Co3Ni2Si10 [C2/m]; r2SCAN meta-GGA (remark: doubtful: it includes the strain energy of another functional's geometry); formation energy: -0.43 eV per atom